Calculations on AgCuCdSnS4 (I-4) with r2SCAN yield a V/N of 22.8 Å^3/atom.